Simulation summary

gaseous SrS, name: strontium monosulfide by ωB97X-D3(BJ) => Sr–S interatomic distance 2.403 Å